Computed values

Formula; Symmetry; Method; Remark; Result
CdZn2PbSSe3; Pmm2; DD-r²SCANH; -; theoretical energy gap 1.79 eV
Re3MnSr4Si4; I-42m; r²SCAN; not the ground state; V/N 24.8 A^3/atom